Crystal & Case & Theory & Remark & Work function with the adsorbate [eV] \\
\hline
clean (110) surface of tungsten & intact adsorbed C2H4, surface coverage 0.88 nm⁻² & r²SCAN on r²SCAN+rVV10 geometries & - & 4.48 \\
bare Mo(110) & intact adsorbed CH2, coverage 0.89 per nm² & r²SCAN on r²SCAN+rVV10 geometries & - & 4.43 \\
clean (111) surface of platinum & adsorbed product of the step SiCl4 → SiCl3* + Cl*, surface coverage 0.94 nm⁻² & r²SCAN on r²SCAN+rVV10 geometries & the program warned about the relaxation's electronic state; the product may have lower forms & 5.76 \\
clean (111) surface of palladium & intact adsorbed EtOH, surface coverage 0.95 nm⁻² & r²SCAN on r²SCAN+rVV10 geometries & - & 4.56 \\
bare Al(111) & adsorbed product of the step SiH3* → SiH2* + H* (earlier: SiH4 dissociates at its bond to H), coverage 0.91 per nm² & r²SCAN on r²SCAN+rVV10 geometries & the product may have lower forms & 4.42 \\
Ru(0001)-p(2×2)-O (θ = 1/4, hcp sites) & intact adsorbed ZnEt2, surface coverage 0.57 nm⁻² & r²SCAN on r²SCAN+rVV10 geometries & at best metastable, as a reacted form is lower & 4.82 \\
clean (111) surface of copper & intact adsorbed SiH2(NMe2)2, surface coverage 1.14 nm⁻² & r²SCAN on r²SCAN+rVV10 geometries & - & 3.47 \\
bare NiSi(010), in the setting Pnma, whose b is the shortest axis & intact adsorbed SiF2, coverage 0.89 per nm² & r²SCAN on r²SCAN+rVV10 geometries & the thin slab distorts; the surface is metastable, as it has a lower form; at best metastable, as a reacted form is lower & 5.15 \\
clean (110) surface of tantalum & reacted Si2H6 (split into H2Si2 (on Ta) and 4 × H (on Ta)), surface coverage 0.81 nm⁻² & r²SCAN on r²SCAN+rVV10 geometries & other products may be lower & 4.76 \\